DFT results

When triclinic As2Li8O9 (P-1) is calculated with r²SCAN, the net magnetization is 0.00 μB/atom.